Formula & Symmetry & Case & Functional & Result \\
\hline
ordered Sn0.25Ge1.75C & P3m1 & substitutional P on the C site (PC) (site 3 of 4), 8.33% P & PBEsol & lattice constant a 3.571 Å; mean distance from the doped site to its 4 nearest neighbours 2.480 Å; change in volume per atom 3.577 % \\
InGaPSb & P3m1 & substitutional Cd on the In site (CdIn), 1 in 9 & PBEsol & lattice constant a 4.161 Å; lattice constant c 7.124 Å; mean distance from the doped site to its 4 nearest neighbours 2.659 Å; change in volume per atom -1.014 % \\
ordered MoTe0.75S1.25 & Cm & substitutional Sc on the Mo site (ScMo) (next to 4 S and 2 Te), 25% Sc & r2SCAN+D3(BJ) & lattice constant a 26.75 Å; lattice constant b 3.299 Å; lattice constant c 5.897 Å; mean distance from the doped site to its 6 nearest neighbours 2.653 Å; change in volume per atom 3.475 % \\
Ag2GaVTe4 & I-4 & - & LDA & lattice constant a 6.150 Å; lattice constant c 12.12 Å \\